First-principles data

Crystal; Symmetry; Functional; Result
LaOsSi3; I4mm; r²SCAN; "modulus of rigidity 69.4 GPa; elastic modulus (E) 175 GPa; ν 0.26; density ρ 7.48 g/cm³; bulk modulus B 123 GPa; Ranganathan–Ostoja-Starzewski anisotropy index 0.02"
Hg4BeSe5; I-4; r2SCAN+rVV10; "occupation n_5d per Hg atom 10; normalized first moment of the occupied Hg 5d projected density of states about the VBM -6.60 eV; occupation n_4p per Se atom 4.8; normalized first moment of the occupied Se 4p projected density of states about the VBM -2.60 eV"
tetragonal Ag2NiVS4; P-42m, tetragonal; r²SCAN; "average Bader charge of Ag 0.44 e; average Bader charge of Ni 0.57 e; average Bader charge of V 1.49 e; average Bader charge of S -0.74 e"
rhombohedral YNiCuAl; R3m, rhombohedral; r²SCAN; "reflectance dip wavelength 550 nm; R_min at the reflectivity dip 53 %"
monoclinic Sr2PuBr6; C2/m, monoclinic; r2SCAN+rVV10; "first-neighbor distance r(Pu–Br) 3.01 Å; first-neighbor distance r(Sr–Br) 3.04 Å"
Nb6Zn7; R-3m; r²SCAN; density of electronic states at ε_F 0.35 per eV per atom
RbAgCoCl6; C2; r2SCAN+U+rVV10; average volume per atom 28 Å^3/atom
Y2HfO5; C2/c; r²SCAN; "stiffness matrix element C44 51.4 GPa; stiffness matrix element C55 65.3 GPa; stiffness matrix element C66 70.0 GPa; stiffness matrix element C15 21.1 GPa; stiffness matrix element C25 13.9 GPa; stiffness matrix element C35 -28.6 GPa"
orthorhombic Co3PdGa4; Pmmm, orthorhombic; r²SCAN; "occupation n_3d per Co atom 8.0; centre of gravity of the occupied Co 3d states with respect to the Fermi energy -2.11 eV; occupation n_4d per Pd atom 9.3; centre of gravity of the occupied Pd 4d states with respect to the Fermi energy -4.36 eV; occupation n_4s per Ga atom 1.0; centre of gravity of the occupied Ga 4s states with respect to the Fermi energy -7.96 eV"
orthorhombic Ba5Mn5O14; Ama2, orthorhombic; r2SCAN+U; "Bader volume averaged over Ba sites 22.6 Å^3; Bader volume averaged over Mn sites 7.8 Å^3; Bader volume averaged over O sites 12.8 Å^3"
monoclinic C2H8N10O2; P21/c, monoclinic; r2SCAN+rVV10; E(VB) − E(VB−1) 0.00 eV
CaNpF6; Fm-3m; r2SCAN+U; "Bader volume averaged over Ca sites 12.0 Å^3; Bader volume averaged over Np sites 17.0 Å^3; Bader volume averaged over F sites 18.3 Å^3"